Calculated properties

| compound | space group | theory | result | lab value |
|---|---|---|---|---|
| PdNi₃SiGe₃ | Pm, #6 | r²SCAN | mean distance from the Pd site to its 10 nearest neighbours 2.625 Å | - |
| CuO | Cmce, #64 | rVV10 | density 6.132 g/cm³; mean distance to the nearest neighbour 1.989 Å; lattice constant a 3.936 Å; lattice constant b 5.492 Å; lattice constant c 7.972 Å; mean distance from the Cu site to its 4 nearest neighbours 1.997 Å | CuO (monoclinic, C2/c): density 6.4 g/cm³ (298 K) |